Calculations on the carbon-sulfur pair (C_i–S_C) in 4H-carborundum (C(h) site, total magnetization 1 μ_B (q = +1) and 0 μ_B (q = 0), metastable structure at q = 0) with r2SCAN (remark: from an extrapolated curve; such barriers missed their lab check, and real ones can be far lower) yield a ΔEb for hole capture, q = 0 (classical, from potential energy curves along the configuration coordinate) of 0.51 eV.

Calculations on F on O's site next to interstitial H in HfZrO4 (space group Pc) (on the O site with 1 Hf + 2 Zr neighbours at a mean 2.11 Å, net spin 1 μB at charge +1 and 0 μB at charge 0, in a metastable form at charge +1) with r2SCAN (remark: one charge is never the lowest (negative U); the host also self-traps holes; from an extrapolated curve; such barriers missed their lab check, and real ones can be far lower) yield a ΔEb for hole capture, q = 0 (classical, from potential energy curves along the configuration coordinate) of 0.01 eV and a Marcus activation energy for hole capture by the defect in charge state 0 of 0.03 eV.

With DD-r2SCAN, we obtain for a vacancy of B in h-BN (space group P63/mmc) (net spin 1 μB at charge 0 and 2 μB at charge -1) (remark: may be a broken-symmetry spin state; from an extrapolated curve; such barriers missed their lab check, and real ones can be far lower) a ΔEb for hole capture, q = -1 (classical, from potential energy curves along the configuration coordinate) of 2.23 eV.

Calculations on the tantalum-nitrogen pair (Ta_Hf–N_O) in m-hafnium dioxide (O site surrounded by 3 Hf atoms averaging 2.08 Å away, m_tot(q = +3) = 1 μB, m_tot(q = +2) = 0 μB, q = +3 not in its ground-state configuration) with r2SCAN (remark: one charge is never the lowest (negative U); the pair isn't bound at some charges; such barriers missed their lab check, and real ones can be far lower) yield a classical electron-capture energy barrier from the crossing of the configuration-coordinate curves, initial charge +3 of 1.84 eV.

With r2SCAN, we obtain for the selenium-platinum pair (Se_Si–Pt_Si) in diamond cubic elemental silicon (space group Fd-3m, no. 227) (net spin moment: 1 μB for charge +1, 2 μB for charge 0) (remark: the spin is unsure; from an extrapolated curve; such barriers missed their lab check, and real ones can be far lower) a classical electron-capture energy barrier from the crossing of the configuration-coordinate curves, initial charge +1 of 0.12 eV and a ΔEb for hole capture, q = 0 (classical, from potential energy curves along the configuration coordinate) of 1.05 eV.

Calculations on a substitutional phosphorus impurity at the oxygen site (P_O) in monoclinic gallia (O site surrounded by 3 Ga atoms averaging 1.91 Å away, m_tot(q = +2) = 1 μB, m_tot(q = +1) = 0 μB, q = +1 not in its ground-state configuration) with HISS (remark: one charge is never the lowest (negative U); such barriers missed their lab check, and real ones can be far lower) yield a classical electron-capture energy barrier from the crossing of the configuration-coordinate curves, initial charge +2 of 0.37 eV and a ΔEb for e⁻ capture (Marcus), initial charge state +2 of 0.33 eV.

With HSE06, we obtain for a native aluminum interstitial (Al_i) in wurtzite aluminium nitride (space group P63mc, no. 186) (μ_tot(q = 0) = 1 μB, μ_tot(q = -1) = 0 μB, q = -1 in a metastable atomic configuration) (remark: such barriers missed their lab check, and real ones can be far lower) a classical electron-capture energy barrier from the crossing of the configuration-coordinate curves, initial charge 0 of 0.06 eV and a ΔEb for e⁻ capture (Marcus), initial charge state 0 of 0.07 eV.

With r2SCAN, we obtain for the oxygen-aluminum pair (O_i–Al_Ga) in InGaZnO4 (indium gallium zinc oxide) (space group P2/m, no. 10) (ordered-cation model, N↑ − N↓ equivalent to 1 μB at q = +1 and 0 μB at q = 0) (remark: one charge would lose its carrier to a band; from an extrapolated curve; such barriers missed their lab check, and real ones can be far lower) a classical electron-capture energy barrier from the crossing of the configuration-coordinate curves, initial charge +1 of 0.11 eV, a ΔEb for e⁻ capture (Marcus), initial charge state +1 of 0.25 eV, a ΔEb for hole capture, q = 0 (classical, from potential energy curves along the configuration coordinate) of 0.28 eV and a Marcus activation energy for hole capture by the defect in charge state 0 of 0.32 eV.